Calculated properties

wurtzite AlN with Sr on 4.17% of the cation sites and Ge on 4.17% of the cation sites, stress-free, one quasi-random Al44Sr2Ge2N48 cell, uniform polarization reversal through the layered hexagonal structure
functional: r²SCAN
remark: the same calculation in r2SCAN+rVV10 missed its lab check; real films switch at far lower fields
homogeneous-switching coercive field from the path's steepest slope, forward: 35.4 MV/cm
theoretical intrinsic coercivity from the steepest slope of the polarization-reversal path, backward: 36.2 MV/cm

polar Pca2₁ phase of HfO2 with 12.5 cat.% Sc and compensating vacancies on 3.12% of O sites, (111) film at -2% biaxial strain, one quasi-random Hf28Sc4O62 cell, uniform polarization reversal through the tetragonal structure
functional: r2SCAN+rVV10
remark: this method missed its lab check; includes an atom's hop to another site; the tetragonal structure is distorted; real films switch at far lower fields
homogeneous-switching coercive field from the path's steepest slope, forward: 25.4 MV/cm
theoretical intrinsic coercivity from the steepest slope of the polarization-reversal path, backward: 21.1 MV/cm

polar orthorhombic (Pca21) ZrO2 with Y on 3.12% of the cation sites and H on 1.56% of the anion sites, stress-free, one quasi-random Zr31YO63H cell, uniform polarization reversal with the polar and spacer layers swapping roles
functional: LDA
remark: the same calculation in r2SCAN+rVV10 missed its lab check; real films switch at far lower fields
homogeneous-switching coercive field from the path's steepest slope, forward: 9.4 MV/cm
theoretical intrinsic coercivity from the steepest slope of the polarization-reversal path, backward: 9.7 MV/cm

wurtzite GaN co-doped with Be (8.33% of cation sites) and Ti (8.33% of cation sites), stress-free, one quasi-random Ga40Be4Ti4N48 cell, uniform polarization reversal through the layered hexagonal structure
functional: r²SCAN
remark: the same calculation in r2SCAN+rVV10 missed its lab check; real films switch at far lower fields
homogeneous-switching coercive field from the path's steepest slope, forward: 30.1 MV/cm
theoretical intrinsic coercivity from the steepest slope of the polarization-reversal path, backward: 29.3 MV/cm

polar Pca2₁ phase of Hf0.25Zr0.75O2 with 6.25 cat.% Sc and compensating vacancies on 1.56% of O sites, stress-free, one quasi-random Zr23Hf7Sc2O63 cell, uniform polarization reversal through the tetragonal structure
functional: r2SCAN+rVV10
remark: this method missed its lab check; real films switch at far lower fields
homogeneous-switching coercive field from the path's steepest slope, forward: 9.9 MV/cm
theoretical intrinsic coercivity from the steepest slope of the polarization-reversal path, backward: 9.1 MV/cm

wurtzite AlN co-doped with Mg (8.33% of cation sites) and Zr (8.33% of cation sites), (0001) film at +1% biaxial strain, one quasi-random Al40Mg4Zr4N48 cell, uniform polarization reversal through the layered hexagonal structure
functional: r²SCAN
remark: the same calculation in r2SCAN+rVV10 missed its lab check; real films switch at far lower fields
homogeneous-switching coercive field from the path's steepest slope, forward: 25.5 MV/cm
theoretical intrinsic coercivity from the steepest slope of the polarization-reversal path, backward: 25.0 MV/cm

Pca2₁ ZrO2 with Sr on 3.12% and Mo on 3.12% of the cation sites, stress-free, one quasi-random Zr30SrMoO64 cell, uniform polarization reversal with oxygen crossing the cation planes, through Pbcm
functional: r2SCAN+rVV10
remark: this method missed its lab check; real films switch at far lower fields
homogeneous-switching coercive field from the path's steepest slope, forward: 13.7 MV/cm
theoretical intrinsic coercivity from the steepest slope of the polarization-reversal path, backward: 14.5 MV/cm

wurtzite AlN with Mg on 12.5% of the cation sites and Zr on 12.5% of the cation sites, with the dopants filling whole columns along c, stress-free, Al36Mg6Zr6N48 cell, uniform polarization reversal through the layered hexagonal structure
functional: r2SCAN+rVV10
remark: this method missed its lab check; real films switch at far lower fields
homogeneous-switching coercive field from the path's steepest slope, forward: 21.8 MV/cm
theoretical intrinsic coercivity from the steepest slope of the polarization-reversal path, backward: 21.2 MV/cm